DFT results

Crystal	Space group	Theory	Result	experimental value
Cs3LaSm2Te6	C2/m, monoclinic	r2SCAN+rVV10 shifted to the HSE06 gap	long-wavelength limit of the optical refractive index n_∞ 2.45; ion-clamped dielectric constant 6.02; real part of the complex refractive index at 589 nm 2.76; long-wavelength Δn 0.121; 589 nm birefringence 0.226; absorption threshold for vertical transitions at α = 1 μm⁻¹ 2.65 eV	-
Li3Al(BO3)2	P-1, triclinic	r2SCAN shifted to the HSE06 gap	long-wavelength limit of the optical refractive index n_∞ 1.57; ion-clamped dielectric constant 2.47; real part of the complex refractive index at 589 nm 1.58; long-wavelength Δn 0.064; 589 nm birefringence 0.066; constringence 76	-
Sr2BiOsO6	C2/m, monoclinic	r2SCAN shifted to the HSE06 gap	long-wavelength limit of the optical refractive index n_∞ 2.43; ion-clamped dielectric constant 5.92; real part of the complex refractive index at 589 nm 2.78; long-wavelength Δn 0.081; 589 nm birefringence 0.169; absorption threshold for vertical transitions at α = 1 μm⁻¹ 2.28 eV	-
FrY5S8	C2/m, monoclinic	r2SCAN+rVV10 shifted to the HSE06 gap	long-wavelength limit of the optical refractive index n_∞ 2.27; ion-clamped dielectric constant 5.13; real part of the complex refractive index at 589 nm 2.38; long-wavelength Δn 0.086; 589 nm birefringence 0.106; constringence 14	-
LiCa2IO6	R-3, rhombohedral	r2SCAN shifted to the HSE06 gap	long-wavelength limit of the optical refractive index n_∞ 1.83; ion-clamped dielectric constant 3.35; real part of the complex refractive index at 589 nm 1.86; long-wavelength Δn 0.011; 589 nm birefringence 0.011; constringence 49	-
RbYGeSe3	P2_1/m, monoclinic	r2SCAN+rVV10 shifted to the HSE06 gap	long-wavelength limit of the optical refractive index n_∞ 2.59; ion-clamped dielectric constant 6.72; real part of the complex refractive index at 589 nm 3.09; long-wavelength Δn 0.488; 589 nm birefringence 1.401; absorption threshold for vertical transitions at α = 1 μm⁻¹ 1.67 eV	-
C14H14BrN	P-1, triclinic	r2SCAN+rVV10 shifted to the HSE06 gap	long-wavelength limit of the optical refractive index n_∞ 1.78; ion-clamped dielectric constant 3.17; real part of the complex refractive index at 589 nm 1.82; long-wavelength Δn 0.181; 589 nm birefringence 0.203; constringence 26	-
SrNbVO6	P3	r2SCAN shifted to the HSE06 gap	long-wavelength limit of the optical refractive index n_∞ 2.10; ion-clamped dielectric constant 4.40; real part of the complex refractive index at 589 nm 2.17; long-wavelength Δn 0.271; 589 nm birefringence 0.312; constringence 21	-
Cs2Y2ZrS6	C2/m, monoclinic	r2SCAN+rVV10 shifted to the HSE06 gap	long-wavelength limit of the optical refractive index n_∞ 2.22; ion-clamped dielectric constant 4.91; real part of the complex refractive index at 589 nm 2.35; long-wavelength Δn 0.122; 589 nm birefringence 0.168; constringence 11	-
Rb2LiIrH6	P-3m1, trigonal	r2SCAN shifted to the HSE06 gap	long-wavelength limit of the optical refractive index n_∞ 1.75; ion-clamped dielectric constant 3.07; real part of the complex refractive index at 589 nm 1.79; long-wavelength Δn 0.033; 589 nm birefringence 0.039; constringence 30	-
C10H14	P2_1/c, monoclinic	r2SCAN+rVV10 shifted to the HSE06 gap	long-wavelength limit of the optical refractive index n_∞ 1.69; ion-clamped dielectric constant 2.87; real part of the complex refractive index at 589 nm 1.73; long-wavelength Δn 0.216; 589 nm birefringence 0.243; constringence 29	-
C2H3O7PU	P21/c	r2SCAN+rVV10 shifted to the HSE06 gap	long-wavelength limit of the optical refractive index n_∞ 1.71; ion-clamped dielectric constant 2.94; real part of the complex refractive index at 589 nm 1.74; long-wavelength Δn 0.100; 589 nm birefringence 0.096; constringence 44	-
C28H38Br2Cu2N2P2PtS2	P-1, triclinic	r2SCAN+rVV10 shifted to the HSE06 gap	long-wavelength limit of the optical refractive index n_∞ 1.86; ion-clamped dielectric constant 3.47; real part of the complex refractive index at 589 nm 1.95; long-wavelength Δn 0.320; 589 nm birefringence 0.424; constringence 11	-
C10H10Li2O8S2	P2_1/c, monoclinic	r2SCAN+rVV10 shifted to the HSE06 gap	long-wavelength limit of the optical refractive index n_∞ 1.75; ion-clamped dielectric constant 3.05; real part of the complex refractive index at 589 nm 1.80; long-wavelength Δn 0.250; 589 nm birefringence 0.298; constringence 17	-
MoTeS	R3m, rhombohedral	r2SCAN+rVV10 shifted to the HSE06 gap	long-wavelength limit of the optical refractive index n_∞ 3.80; ion-clamped dielectric constant 14.5; real part of the complex refractive index at 589 nm 5.08; long-wavelength Δn 0.859; 589 nm birefringence 1.521; absorption threshold for vertical transitions at α = 1 μm⁻¹ 1.84 eV	-
Fr3O4At	Imm2	r2SCAN+rVV10 shifted to the HSE06 gap	long-wavelength limit of the optical refractive index n_∞ 1.91; ion-clamped dielectric constant 3.64; real part of the complex refractive index at 589 nm 1.97; long-wavelength Δn 0.137; 589 nm birefringence 0.163; constringence 19	-
Li3LaI6	C2, monoclinic	r2SCAN+rVV10 shifted to the HSE06 gap	long-wavelength limit of the optical refractive index n_∞ 2.03; ion-clamped dielectric constant 4.12; real part of the complex refractive index at 589 nm 2.10; long-wavelength Δn 0.022; 589 nm birefringence 0.026; constringence 19	-
CePrH2Cl4	P-6m2, hexagonal	r2SCAN+rVV10 shifted to the HSE06 gap	long-wavelength limit of the optical refractive index n_∞ 1.79; ion-clamped dielectric constant 3.22; real part of the complex refractive index at 589 nm 1.82; long-wavelength Δn 0.112; 589 nm birefringence 0.120; constringence 53	-
YAlTe3	Ama2, orthorhombic	r2SCAN+rVV10 shifted to the HSE06 gap	long-wavelength limit of the optical refractive index n_∞ 2.65; ion-clamped dielectric constant 7.00; real part of the complex refractive index at 589 nm 3.09; long-wavelength Δn 0.140; 589 nm birefringence 0.309; absorption threshold for vertical transitions at α = 1 μm⁻¹ 2.08 eV	-
Al2Si2O5(OH)4	Cc, monoclinic	r2SCAN+rVV10 shifted to the HSE06 gap	long-wavelength limit of the optical refractive index n_∞ 1.55; ion-clamped dielectric constant 2.40; real part of the complex refractive index at 589 nm 1.56; long-wavelength Δn 0.021; 589 nm birefringence 0.021; constringence 90	refractive index = 1.563 (dickite, at 589 nm), size of the birefringence = 0.006 (nacrite)
RaSrMgP2	Cmc21	r2SCAN+rVV10 shifted to the HSE06 gap	long-wavelength limit of the optical refractive index n_∞ 2.70; ion-clamped dielectric constant 7.30; real part of the complex refractive index at 589 nm 3.14; long-wavelength Δn 0.043; 589 nm birefringence 0.099; absorption threshold for vertical transitions at α = 1 μm⁻¹ 1.90 eV	-
KY3Ag2Se6	C2/m, monoclinic	r2SCAN+rVV10 shifted to the HSE06 gap	long-wavelength limit of the optical refractive index n_∞ 2.55; ion-clamped dielectric constant 6.49; real part of the complex refractive index at 589 nm 2.75; long-wavelength Δn 0.106; 589 nm birefringence 0.146; absorption threshold for vertical transitions at α = 1 μm⁻¹ 3.00 eV	-
CeYO2Te	I4mm, tetragonal	r2SCAN shifted to the HSE06 gap	long-wavelength limit of the optical refractive index n_∞ 2.33; ion-clamped dielectric constant 5.44; real part of the complex refractive index at 589 nm 2.44; long-wavelength Δn 0.144; 589 nm birefringence 0.171; absorption threshold for vertical transitions at α = 1 μm⁻¹ 2.65 eV	-
NaCl	-	r2SCAN shifted to the HSE06 gap	long-wavelength limit of the optical refractive index n_∞ 1.58; ion-clamped dielectric constant 2.51; real part of the complex refractive index at 589 nm 1.60; constringence 49; absorption threshold for vertical transitions at α = 1 μm⁻¹ 6.56 eV; computed energy difference ΔE (absorption onset minus band gap) 0.01 eV	refractive index = 1.54 (rock salt, at 2000 nm), electronic permittivity = 2.25 (table mostly at 300 K)
Rb2PaU2S6	C2/m, monoclinic	r2SCAN+rVV10 shifted to the HSE06 gap	long-wavelength limit of the optical refractive index n_∞ 3.00; ion-clamped dielectric constant 8.98; real part of the complex refractive index at 589 nm 1.96; long-wavelength Δn 1.211; 589 nm birefringence 0.386; absorption threshold for vertical transitions at α = 1 μm⁻¹ 0.88 eV	-
RbDyS2	R-3m, rhombohedral	r2SCAN+rVV10 shifted to the HSE06 gap	long-wavelength limit of the optical refractive index n_∞ 2.15; ion-clamped dielectric constant 4.61; real part of the complex refractive index at 589 nm 2.24; long-wavelength Δn 0.085; 589 nm birefringence 0.106; constringence 16	-
Tl2U3TaO12	P-1, triclinic	r2SCAN+U shifted to the HSE06 gap	long-wavelength limit of the optical refractive index n_∞ 2.04; ion-clamped dielectric constant 4.17; real part of the complex refractive index at 589 nm 2.11; long-wavelength Δn 0.011; 589 nm birefringence 0.008; constringence 22	-
AcMgH5	Cmcm, orthorhombic	r2SCAN shifted to the HSE06 gap	long-wavelength limit of the optical refractive index n_∞ 2.28; ion-clamped dielectric constant 5.20; real part of the complex refractive index at 589 nm 2.39; long-wavelength Δn 0.055; 589 nm birefringence 0.067; constringence 15	-
CsIBr2	R-3m	r2SCAN+rVV10 shifted to the HSE06 gap	long-wavelength limit of the optical refractive index n_∞ 1.72; ion-clamped dielectric constant 2.95; real part of the complex refractive index at 589 nm 1.80; long-wavelength Δn 0.604; 589 nm birefringence 0.749; absorption threshold for vertical transitions at α = 1 μm⁻¹ 3.49 eV	-
Sr4P2Se	Fd-3m, cubic	r2SCAN+rVV10 shifted to the HSE06 gap	long-wavelength limit of the optical refractive index n_∞ 2.24; ion-clamped dielectric constant 5.02; real part of the complex refractive index at 589 nm 2.47; absorption threshold for vertical transitions at α = 1 μm⁻¹ 2.74 eV; computed energy difference ΔE (absorption onset minus band gap) 0.92 eV; absorption threshold for vertical transitions at α = 10 μm⁻¹ 2.92 eV	-
K2NbBr2Cl4	C2/m	r2SCAN+rVV10 shifted to the HSE06 gap	long-wavelength limit of the optical refractive index n_∞ 1.93; ion-clamped dielectric constant 3.71; real part of the complex refractive index at 589 nm 1.74; long-wavelength Δn 0.077; 589 nm birefringence 0.175; absorption threshold for vertical transitions at α = 1 μm⁻¹ 1.61 eV	-
CsNaO	P4/nmm, tetragonal	r2SCAN+rVV10 shifted to the HSE06 gap	long-wavelength limit of the optical refractive index n_∞ 1.89; ion-clamped dielectric constant 3.57; real part of the complex refractive index at 589 nm 1.96; long-wavelength Δn 0.013; 589 nm birefringence 0.013; constringence 17	-